Calculated properties

Within r²SCAN, full-Heusler Ni2HfSn (Fm-3m) is found to have a plasma frequency of 4.17 eV, an RMS Fermi velocity of 4.71 ×10⁵ m/s and a λ × ρ_0 of 13.6 ×10⁻¹⁶ Ω m².